Formula; Case; Method; Remark; log10 of the equilibrium site occupancy (fraction of sites) by the intact molecule at 250 °C, neglecting reactions
clean Ru(0001); "HfI4 adsorbed on a full inhibitor layer of butanal (bound by butanal → C4H7O* + ½ H2; 3.8 per nm²), 1.57 nm² periodic slab, gas held at 10 Pa"; transition-state theory on rev-vdW-DF2//r2SCAN+rVV10; "not checked against measurements; it binds more strongly between the inhibitors; with estimated vibrations"; -9.7